DFT results

With binary-encounter-Bethe (BEB) theory on Hartree-Fock orbitals with an ωB97M-V threshold, we obtain for gaseous IrOBr2 (name: dibromooxoiridium) (remark: not checked against measurements; its ionization threshold is unsure; Hartree-Fock's electronic state may differ from DFT's) an ionization rate constant Kiz for Maxwellian electrons at Te = 2 eV of 2.5e-16 m³/s, an ionization rate constant Kiz for Maxwellian electrons at Te = 3 eV of 2.3e-15 m³/s, an ionization rate constant Kiz for Maxwellian electrons at Te = 5 eV of 1.6e-14 m³/s and an ionization rate constant Kiz for Maxwellian electrons at Te = 10 eV of 8.8e-14 m³/s.
Calculations on gaseous SeO2Br2 (name: dibromodioxoselenium) with binary-encounter-Bethe (BEB) theory on Hartree-Fock orbitals with an ωB97M-V threshold (remark: not checked against measurements) yield an ionization rate constant Kiz for Maxwellian electrons at Te = 2 eV of 1.4e-16 m³/s, an ionization rate constant Kiz for Maxwellian electrons at Te = 3 eV of 1.5e-15 m³/s, an ionization rate constant Kiz for Maxwellian electrons at Te = 5 eV of 1.2e-14 m³/s and an ionization rate constant Kiz for Maxwellian electrons at Te = 10 eV of 7.4e-14 m³/s.
With binary-encounter-Bethe (BEB) theory on Hartree-Fock orbitals with an ωB97M-V threshold, we obtain for gaseous YH(OMe)2 (name: hydridodimethoxoyttrium) (remark: not checked against measurements; Hartree-Fock's electronic state may differ from DFT's) an ionization rate constant Kiz for Maxwellian electrons at Te = 2 eV of 4.5e-16 m³/s, an ionization rate constant Kiz for Maxwellian electrons at Te = 3 eV of 3.2e-15 m³/s, an ionization rate constant Kiz for Maxwellian electrons at Te = 5 eV of 1.9e-14 m³/s and an ionization rate constant Kiz for Maxwellian electrons at Te = 10 eV of 9.4e-14 m³/s.
Calculations on gaseous GeMeI3 (name: triiodo(methyl)germane) with binary-encounter-Bethe (BEB) theory on Hartree-Fock orbitals with an ωB97M-V threshold (remark: not checked against measurements) yield an ionization rate constant Kiz for Maxwellian electrons at Te = 2 eV of 9.6e-16 m³/s, an ionization rate constant Kiz for Maxwellian electrons at Te = 3 eV of 7.2e-15 m³/s, an ionization rate constant Kiz for Maxwellian electrons at Te = 5 eV of 4.1e-14 m³/s and an ionization rate constant Kiz for Maxwellian electrons at Te = 10 eV of 1.8e-13 m³/s.
Calculations on gaseous OsOF (name: fluorooxoosmium) with binary-encounter-Bethe (BEB) theory on Hartree-Fock orbitals with an ωB97M-V threshold (remark: not checked against measurements; its ionization threshold is unsure; Hartree-Fock's electronic state may differ from DFT's) yield an ionization rate constant Kiz for Maxwellian electrons at Te = 2 eV of 1.4e-16 m³/s, an ionization rate constant Kiz for Maxwellian electrons at Te = 3 eV of 1.2e-15 m³/s, an ionization rate constant Kiz for Maxwellian electrons at Te = 5 eV of 7.9e-15 m³/s and an ionization rate constant Kiz for Maxwellian electrons at Te = 10 eV of 4.3e-14 m³/s.
With binary-encounter-Bethe (BEB) theory on Hartree-Fock orbitals with an ωB97M-V threshold, we obtain for gaseous Bi(OMe) (name: methoxobismuth) (remark: not checked against measurements) an ionization rate constant Kiz for Maxwellian electrons at Te = 2 eV of 7.3e-16 m³/s, an ionization rate constant Kiz for Maxwellian electrons at Te = 3 eV of 4e-15 m³/s, an ionization rate constant Kiz for Maxwellian electrons at Te = 5 eV of 1.9e-14 m³/s and an ionization rate constant Kiz for Maxwellian electrons at Te = 10 eV of 7.8e-14 m³/s.
With binary-encounter-Bethe (BEB) theory on Hartree-Fock orbitals with an ωB97M-V threshold, we obtain for gaseous SnF (name: tin monofluoride) (remark: not checked against measurements) an ionization rate constant Kiz for Maxwellian electrons at Te = 2 eV of 6.6e-16 m³/s, an ionization rate constant Kiz for Maxwellian electrons at Te = 3 eV of 3.1e-15 m³/s, an ionization rate constant Kiz for Maxwellian electrons at Te = 5 eV of 1.3e-14 m³/s and an ionization rate constant Kiz for Maxwellian electrons at Te = 10 eV of 4.7e-14 m³/s.
Calculations on gaseous SeCl(OEt) (name: chloro(ethoxo)selenium) with binary-encounter-Bethe (BEB) theory on Hartree-Fock orbitals with an ωB97M-V threshold (remark: not checked against measurements) yield an ionization rate constant Kiz for Maxwellian electrons at Te = 2 eV of 3.8e-16 m³/s, an ionization rate constant Kiz for Maxwellian electrons at Te = 3 eV of 2.8e-15 m³/s, an ionization rate constant Kiz for Maxwellian electrons at Te = 5 eV of 1.7e-14 m³/s and an ionization rate constant Kiz for Maxwellian electrons at Te = 10 eV of 9.1e-14 m³/s.
With binary-encounter-Bethe (BEB) theory on Hartree-Fock orbitals with an ωB97M-V threshold, we obtain for gaseous IrHF3 (name: trifluorohydridoiridium) (remark: not checked against measurements; its ionization threshold is unsure; Hartree-Fock's electronic state may differ from DFT's) an ionization rate constant Kiz for Maxwellian electrons at Te = 2 eV of 3.3e-17 m³/s, an ionization rate constant Kiz for Maxwellian electrons at Te = 3 eV of 4.2e-16 m³/s, an ionization rate constant Kiz for Maxwellian electrons at Te = 5 eV of 4.3e-15 m³/s and an ionization rate constant Kiz for Maxwellian electrons at Te = 10 eV of 3.3e-14 m³/s.
With binary-encounter-Bethe (BEB) theory on Hartree-Fock orbitals with an ωB97M-V threshold, we obtain for gaseous C2Cl4 (name: tetrachloroethylene) (remark: not checked against measurements) an ionization rate constant Kiz for Maxwellian electrons at Te = 2 eV of 2.9e-16 m³/s, an ionization rate constant Kiz for Maxwellian electrons at Te = 3 eV of 2.5e-15 m³/s, an ionization rate constant Kiz for Maxwellian electrons at Te = 5 eV of 1.8e-14 m³/s and an ionization rate constant Kiz for Maxwellian electrons at Te = 10 eV of 9.8e-14 m³/s.
With binary-encounter-Bethe (BEB) theory on Hartree-Fock orbitals with an ωB97M-V threshold, we obtain for gaseous IrCl(PF3)2 (name: chlorobis(trifluorophosphine)iridium) (remark: not checked against measurements; Hartree-Fock's electronic state may differ from DFT's) an ionization rate constant Kiz for Maxwellian electrons at Te = 2 eV of 2.9e-16 m³/s, an ionization rate constant Kiz for Maxwellian electrons at Te = 3 eV of 2.4e-15 m³/s, an ionization rate constant Kiz for Maxwellian electrons at Te = 5 eV of 1.7e-14 m³/s and an ionization rate constant Kiz for Maxwellian electrons at Te = 10 eV of 9.6e-14 m³/s.
Calculations on gaseous c-C4F6 (name: hexafluorocyclobutene) with binary-encounter-Bethe (BEB) theory on Hartree-Fock orbitals with an ωB97M-V threshold (remark: not checked against measurements) yield an ionization rate constant Kiz for Maxwellian electrons at Te = 2 eV of 4.2e-17 m³/s, an ionization rate constant Kiz for Maxwellian electrons at Te = 3 eV of 4.9e-16 m³/s, an ionization rate constant Kiz for Maxwellian electrons at Te = 5 eV of 4.8e-15 m³/s and an ionization rate constant Kiz for Maxwellian electrons at Te = 10 eV of 3.9e-14 m³/s.
With binary-encounter-Bethe (BEB) theory on Hartree-Fock orbitals with an ωB97M-V threshold, we obtain for gaseous SiF(NH2) (name: amidofluorosilicon) (remark: not checked against measurements) an ionization rate constant Kiz for Maxwellian electrons at Te = 2 eV of 1.9e-16 m³/s, an ionization rate constant Kiz for Maxwellian electrons at Te = 3 eV of 1.4e-15 m³/s, an ionization rate constant Kiz for Maxwellian electrons at Te = 5 eV of 8.7e-15 m³/s and an ionization rate constant Kiz for Maxwellian electrons at Te = 10 eV of 4.3e-14 m³/s.
With binary-encounter-Bethe (BEB) theory on Hartree-Fock orbitals with an ωB97M-V threshold, we obtain for gaseous Sn(NH2)3 (name: triamidotin) (remark: not checked against measurements) an ionization rate constant Kiz for Maxwellian electrons at Te = 2 eV of 5.4e-16 m³/s, an ionization rate constant Kiz for Maxwellian electrons at Te = 3 eV of 3.4e-15 m³/s, an ionization rate constant Kiz for Maxwellian electrons at Te = 5 eV of 1.8e-14 m³/s and an ionization rate constant Kiz for Maxwellian electrons at Te = 10 eV of 8.6e-14 m³/s.
Calculations on gaseous Si(nPr)F2 (name: difluoro(propyl)silicon) with binary-encounter-Bethe (BEB) theory on Hartree-Fock orbitals with an ωB97M-V threshold (remark: not checked against measurements) yield an ionization rate constant Kiz for Maxwellian electrons at Te = 2 eV of 2.4e-16 m³/s, an ionization rate constant Kiz for Maxwellian electrons at Te = 3 eV of 1.8e-15 m³/s, an ionization rate constant Kiz for Maxwellian electrons at Te = 5 eV of 1.2e-14 m³/s and an ionization rate constant Kiz for Maxwellian electrons at Te = 10 eV of 7e-14 m³/s.
Calculations on gaseous GeF2(NH2) (name: amidodifluorogermanium) with binary-encounter-Bethe (BEB) theory on Hartree-Fock orbitals with an ωB97M-V threshold (remark: not checked against measurements) yield an ionization rate constant Kiz for Maxwellian electrons at Te = 2 eV of 9.3e-17 m³/s, an ionization rate constant Kiz for Maxwellian electrons at Te = 3 eV of 7.9e-16 m³/s, an ionization rate constant Kiz for Maxwellian electrons at Te = 5 eV of 5.8e-15 m³/s and an ionization rate constant Kiz for Maxwellian electrons at Te = 10 eV of 3.6e-14 m³/s.